DFT results

an O vacancy near the interface of amorphous Al2O3 on amorphous InGaZn4O7 (0.2 Å into the amorphous InGaZn4O7 from interface 2) was studied in TASK (remark: one site in one model; a metastable level in HSE06; the glass itself may hold the carrier; a lower structure may be missing; the same calculation in HSE06 missed its lab check), where its Fermi level above the amorphous InGaZn<sub>4</sub>O<sub>7</sub> VBM at which charge states +2 and +1 have equal formation energy equals 2.02 eV.

O interstitial near the amorphous HfO<sub>2</sub>/amorphous InGaZn<sub>4</sub>O<sub>7</sub> interface (2.8 Å into the amorphous InGaZn4O7 from interface 1, bonded to 1 In + 1 O + 1 Zn at charge +1, bonded to 1 Ga + 3 Zn at charge -2) was studied in hybrid DFT (HSE06) (remark: one site in one model; the glass itself may hold the carrier; its depth differs with its charge; this method missed its lab check), where its Fermi level above the amorphous InGaZn<sub>4</sub>O<sub>7</sub> VBM at which charge states 0 and -2 have equal formation energy equals 1.93 eV, its energy from the 0/-2 transition level up to the amorphous InGaZn<sub>4</sub>O<sub>7</sub> CBM equals 0.54 eV, its Fermi level above the amorphous HfO<sub>2</sub> VBM at which charge states 0 and -2 have equal formation energy equals 1.63 eV and its energy from the 0/-2 transition level up to the amorphous HfO<sub>2</sub> CBM equals 3.92 eV.